Simulation summary

At the HSE level, InHfF7 [Amm2, No. 38] shows a net moment of 0.00 μB/atom.